First-principles data

Q: What does AMSET without the carriers' screening of phonons (r2SCAN's bands fitted to HSE06's, with spin-orbit coupling) give for Cu2HfSe3 in C2/m (temperature: 600, bands: hse06, carriers: holes, doping: 19)?
A: The p-type Seebeck coefficient S (10¹⁹ cm⁻³, 600 K, AMSET) is 354 uV/K, the AMSET-calculated p-type power factor maximized over carrier concentration at 600 K is 12.9 μW/(cm K²), the peak thermoelectric power factor (PF) for holes along the most favorable axis calculated with AMSET at 600 K is 27.3 μW/(cm K²), the ratio of the maximum p-type power factor along the best axis to the worst-axis power factor at the same carrier concentration (AMSET, 600 K) is 5.5 and the peak p-type ZT at 600 K with an assumed lattice thermal conductivity is 0.37.